The C_O–v_O center in baddeleyite-type hafnia (4-fold Hf-coordinated O site (mean distance 2.20 Å) and 3-fold Hf-coordinated O site (mean distance 2.08 Å), total magnetic moment 1 μB for q = -1 and 0 μB for q = -2, metastable configuration for q = -2) was studied in HISS (remark: such values missed their lab check), where its vertical defect-to-conduction-band transition energy, initial charge -2 equals 1.97 eV.
Within r2SCAN ΔSCF on HSE06 geometries, an O atom (bonded to 2 Si at 1.59 to 1.61 Å with an angle of 138°; 4.2 Å from the defect's centre; 3.0 Å into the amorphous SiO2 from the interface at the Si face (0001) of 4H-SiC) at interstitial H (charge +1; 1.4 Å into the amorphous SiO2 from the interface at the Si face (0001) of 4H-SiC) in a stack of nitrided SiO2 on the (0001) and (000-1) faces of 4H-SiC (remark: atoms' shifts narrowly missed their lab check; one small model of the interface) is found to have an O 1s CLS vs. mean BE inside defect-free a-SiO2 of 0.14 eV.